Within r2SCAN on r2SCAN+rVV10 geometries, a polar o-phase (Pca21) HfO2 (001) film with 6 layers of metal ions and vacuum on both sides (polar axis c, 1×2 cell, with 2 × (OH⁻ added on the positive face and H⁺ added on the negative face), doped with 2 Lu for Hf and 1 O vacancy per 52 Å² cell, dopants in the outermost cation layer at the polarization's negative face) (remark: the same calculation in r2SCAN+rVV10 missed its lab check; includes a rearrangement of a face with the dopants in the middle) is found to have a segregation energy per Lu atom from the film center, negative if favored of -0.138 eV per Lu.